[rev-vdW-DF2//r²SCAN+rVV10] clean (110) surface of InSb, neutral Al atom on In's site, surface supercell of 1.80 nm² (remark: r2SCAN+rVV10 missed its lab check): segregation energy from the sixth atomic layer to the top atomic layer, negative if favourable = 0.27 eV, E(layer 2) − E(layer 6) = 0.02 eV, segregation energy from the 6th to the 3rd atomic layer, negative if favorable = -0.01 eV, segregation energy from the sixth to the fourth atomic layer, negative if favourable = 0.00 eV